{"formula": "Ti2SiO6", "sg": "Cc", "xc": "PBEsol", "mixing energy relative to SiO2 and TiO2 in the C2/c structure [meV atom⁻¹]": 6.246}